GeN4Si2 (P21/m), neutral vacant Si site (site 1 of 2), 28-atom supercell, referenced to the pure elements / PET-OMat-S (machine-learned potential) / formation energy 11.2 eV
AlCNb2 MAX phase (P63/mmc), neutral H interstitial, 32-atom supercell, referenced to the pure elements / RPBE (remark: doubtful: it includes the strain energy of another functional's geometry) / formation energy 0.2 eV
ilmenite sodium antimonate, neutral vacant Na site, 40-atom supercell, referenced to the pure elements / SCAN (remark: doubtful: it includes the strain energy of another functional's geometry) / formation energy 5.9 eV
TiNbAlC (P-3m1), neutral Ti vacancy, 32-atom cell, from the pure elements / r²SCAN / formation energy 5.9 eV
GaInO3 II, neutral vacant Ga site, 30-atom supercell, referenced to the pure elements / revPBE (remark: doubtful: it includes the strain energy of another functional's geometry) / formation energy 8.8 eV
ordered Ta0.5Nb0.5N (P-6m2), neutral H interstitial, 36-atom supercell, referenced to the pure elements / PET-MAD-S 1.6 (machine-learned potential) / formation energy 1.1 eV
Ge7Si5 (Cm), neutral Ge interstitial, 36-atom cell, Ge-rich / PET-OMat-S (machine-learned potential) / formation energy 3.4 eV
CdMgO3Zn (Cm), neutral vacant Cd site (site 1 of 2), 36-atom supercell, referenced to the pure elements / MACE-MPA-0+D3(BJ) (machine-learned potential) / formation energy 3.9 eV
InGa2AlO6 (Cm), neutral O vacancy (next to 2 Al), 30-atom cell, from the pure elements / MACE-MPA-0 (machine-learned potential) / formation energy 5.9 eV
Mg3MnTe4 (P-4m2), neutral interstitial Mg, 32-atom supercell, referenced to the pure elements / LDA (remark: doubtful: it includes the strain energy of another functional's geometry) / formation energy 0.3 eV
Na2BrCl (P4/mmm), neutral Li interstitial, 32-atom cell, from the pure elements / LAK (remark: doubtful: it includes the strain energy of another functional's geometry) / formation energy 2.2 eV
As2BiMg6Sb (C2), neutral antisite Sb on the As sublattice (site 1 of 2), 30-atom supercell, referenced to the pure elements / PBE / formation energy 0.7 eV
hieratite (potassium hexafluorosilicate), neutral vacant F site, 36-atom supercell, referenced to the pure elements / PBE+D3(BJ) (remark: doubtful: it includes the strain energy of another functional's geometry) / formation energy 6.2 eV
LaPb3 (P4/mmm), neutral H interstitial, (001) biaxial strain ε = +1%, 32-atom cell, La-rich limit / PBEsol / formation energy 0.6 eV
ordered In0.5Ga0.5As (P1), neutral H interstitial, 24-atom supercell, referenced to the pure elements / r²SCAN (remark: doubtful) / formation energy 1.6 eV
HgZn3S4 (P3m1), neutral S vacancy (site 6 of 8), 48-atom cell, from the pure elements / PET-OMat-S (machine-learned potential) (remark: doubtful) / formation energy 3.5 eV
Au2Li4SiSn (R3m), neutral vacant Sn site, 32-atom supercell, referenced to the pure elements / PBE (remark: doubtful: it includes the strain energy of another functional's geometry) / formation energy 0.9 eV
SnSiGe2 (R3m), neutral Sn vacancy, 28-atom cell, from the pure elements / PET-OMAD-S (machine-learned potential) / formation energy 1.7 eV
HfTaTe4 (P-3m1), neutral vacant Hf site, 24-atom supercell, referenced to the pure elements / PBE+D3(BJ) / formation energy 4.0 eV
cesium hexachlorostannate (Fm-3m), neutral H interstitial, 36-atom supercell, referenced to the pure elements / LDA / formation energy 0.9 eV
ordered Mg0.2Zn0.8O (Cm), neutral antisite Mg on the Zn sublattice (site 1 of 4), 30-atom supercell, referenced to the pure elements / MACE-MPA-0 (machine-learned potential) / formation energy -2.4 eV
hafnium nitride chloride (R-3m), neutral vacant Hf site, +1.6% biaxial strain in the (0001) plane of the ordered structure, 24-atom supercell, referenced to the pure elements / MACE-MPA-0+D3(BJ) (machine-learned potential) / formation energy 10.8 eV
Ir2PdPtSi4 (Pm), neutral vacant Pt site, 32-atom supercell, referenced to the pure elements / MS2 (remark: doubtful: it includes the strain energy of another functional's geometry) / formation energy 2.6 eV
HfPtSi (Pnma), neutral Pt-on-Si antisite, 24-atom cell, from the pure elements / PET-MAD-S 1.6 (machine-learned potential) / formation energy 0.5 eV